CsRbCdPb in Ama2, No. 40
functional: DFT (LDA)
remark: doubtful: it includes the strain energy of another functional's geometry
alloy formation enthalpy from the Cmcm parent compounds Cs₂CdPb and Rb₂CdPb: 2.461 meV per atom

Hf₆CoP₂ in P31m, No. 157, Nb_Hf (14-fold site), 1 out of 18
functional: DFT (LDA)
DOS within ~0.4 eV of EF: 0.729 states/eV per atom

Co2AuSe4 in I41/amd, Te substituting for Se, 1 in 16
functional: SG4
DOS within ~0.4 eV of EF: 0.456 states/eV per atom

RhAg₂Zn₅ in I4/mmm, No. 139, (100) facet, film thickness 3.9 Å
functional: PET-MAD-S 1.6 (machine-learned potential)
surface formation energy: 1.11 J/m2

YCuOSe in P4/nmm, No. 129, Li_Cu, 1 out of 8
functional: hybrid DFT (HSE06)
remark: doubtful: it includes the strain energy of another functional's geometry
substitutional energy: -1.66 eV

α-Sr₂VO₄, In_V, 1 out of 5
functional: DFT (r2SCAN)
remark: doubtful: the average over energy may be far from the value at the Fermi level itself, and can even change the other way
DOS within ~0.4 eV of EF: 0.185 states/eV per atom

TaNiB in Cmcm, No. 63, (001) facet, film thickness 9.1 Å
functional: DFT (r2SCAN)
mean nearest-neighbour (NN) spacing: 2.111 Å
distance between the top and bottom atomic planes of the slab: 7.577 Å
shortest interatomic distance d_min: 1.768 Å

Sr₂Pd₄GeAs₃ in P4̄m2, No. 115, V_Pd⁰ (site 3 of 3), supercell of 30 atoms
functional: DFT (r2SCAN)
mean outward relaxation of the nearest neighbours around the defect: -0.059 Å
displacement d_max of the most displaced host atom: 0.158 Å

La₄YSn₃ in I4/mcm, No. 140
functional: DFT (r2SCAN)
a: 12.60 Å
unit-cell edge length c: 6.390 Å
crystallographic density Dx: 6.556 g/cm³
mean nearest-neighbour (NN) spacing: 3.258 Å
shortest interatomic distance d_min: 3.168 Å

La₂Cr₂C₃ in C2/m, No. 12, Hᵢ⁰, 28-atom simulation cell, with respect to the elemental phases
functional: r²SCAN+SOC
remark: doubtful: it includes the strain energy of another functional's geometry
defect formation energy: -0.53 eV

In₇NAs₆ in R3m, No. 160, V_In⁰ (site 1 of 7), supercell of 42 atoms
functional: DFT (r2SCAN)
remark: doubtful: the result may have an error that comes from the set-up or the analysis
mean outward relaxation of the nearest neighbours around the defect: 0.142 Å

fluorite-type neptunium dihydride
functional: DFT (LDA)
remark: not the ground state
DOS within ~0.4 eV of EF: 1.692 states/eV per atom
spin polarization ratio near the Fermi energy: 77.94 %
modulus of rigidity (Hill average): 12.84 GPa
Young's modulus (Voigt–Reuss–Hill average): 36.75 GPa
C11: 94.85 GPa
C12: 85.80 GPa

titanium (Ti) in C2/m, No. 12, Sc_Ti (site 1 of 2), 1 out of 36
functional: PET-MAD-S 1.6 (machine-learned potential)
substitutional energy: 0.40 eV

ordered Hf₀.₂₅Zr₀.₅Ti₀.₂₅O₂ in Imm2, No. 44, (100) facet, film thickness 10.1 Å
functional: DFT-PBEsol
remark: doubtful: a label or description may not fit the structure that was computed
computed smallest valence-to-conduction band gap at the same k-point: 1.789 eV

Tl₂NiBr₄ in P4/mmm, No. 123
functional: PBE0
computed band-gap energy: 3.19 eV

tetragonal Heusler FeRh₂Sn, (100) facet, film thickness 6.1 Å
functional: DFT (r2SCAN)
work function: 4.42 eV

Ca5Zn4Ga in P4/mmm, (101) surface, 10.6 Å film
functional: N12
work function: 2.83 eV

Rh₂Pd in I4/mmm, No. 139
functional: DFT (r2SCAN)
heat of formation: 0.07 eV atom⁻¹

Mo2Sn2Se5S3 in Pm
functional: r²SCAN+rVV10
average distance from S to its 2 nearest neighbors: 2.430 Å
average distance from Se to its 2 nearest neighbors: 2.626 Å

C54-titanium disilicide, Ag_Ti, 1 out of 12
functional: DFT (r2SCAN)
substitutional energy: 3.80 eV

LaY₂Ga₆ in R3̄m, No. 166
functional: DFT-PBEsol
polycrystalline longitudinal sound velocity: 4.941 km s⁻¹
isotropic aggregate VS: 3.006 km s⁻¹
θD^el: 357.3 K

CrSnO4 in I-4m2
functional: HISS
magnetic moment: 0.33 μB/atom

CaPb₄S₅ in Immm, No. 71, (100) facet, film thickness 8.3 Å
functional: LAK
CBM depth below vacuum: 2.64 eV

ordered ZnSe₀.₅Te₀.₃₇₅S₀.₁₂₅ in R3m, No. 160
functional: DFT-PBEsol
heat of formation: -0.55 eV atom⁻¹

Au₄Si in C222₁, No. 20, (001) facet, film thickness 3.9 Å
functional: DFT (LDA)
DOS within ~0.2 eV of EF: 0.287 states/eV per atom

Sc₃InGa₄O₁₂ in C2/m, No. 12
functional: hybrid DFT (HSE06)
crystallographic density Dx: 5.383 g/cm³
mean nearest-neighbour (NN) spacing: 1.971 Å
a: 24.34 Å
b lattice parameter: 3.291 Å
unit-cell edge length c: 5.708 Å
lattice parameter β (conventional cell): 103.5 °

KLaO2 in P63/mmc, neutral K vacancy, 32-atom cell
functional: AM05
total magnetization of the cell: 0.964 Bohr magnetons
highest spin magnetic moment among all atomic sites: 0.075 Bohr magnetons

Ba2Ca4Bi3F2 in I4/mmm, neutral Bi vacancy (8-fold site), 33-atom cell
functional: DFT (r2SCAN)
DOS within ~0.4 eV of EF: 0.586 states/eV per atom

Pd₃PtSn₈ in Pm3̄m, No. 221
functional: PET-MAD-S 1.6 (machine-learned potential)
volume: 22.9 Å3/atom

Hf3Sn2S2Se8 in P-3m1, Pb substituting for Sn, 1 in 6
functional: DFT-PBEsol
remark: doubtful: it includes the strain energy of another functional's geometry
substitutional energy: 1.14 eV

Ba₃TaSn₂O₉ in P4/mmm, No. 123, N_O (site 4 of 4), 1 out of 18
functional: DFT (r2SCAN)
DOS within ~0.4 eV of EF: 0.044 states/eV per atom

titanium orthosilicate (TiSiO₄) in P2₁/c, No. 14, (001) facet, film thickness 9.5 Å
functional: optPBE-vdW
remark: doubtful: it includes the strain energy of another functional's geometry
surface formation energy: 1.20 J/m2